DFT results

NaAg2In3S6 [C2/m, #12] was studied in DFT-LDA (remark: doubtful: it includes the strain energy of another functional's geometry), where its energy of mixing from NaInS2 and AgInS2 in the R-3m structure equals -0.109 meV/atom.